1. Ba2IrSiO6 in Fm-3m: DFT (r2SCAN) heat of formation -2.26 eV atom⁻¹
2. FeB-type YNi in Pnma, ISPIN = 1: DFT (r2SCAN) heat of formation -0.39 eV atom⁻¹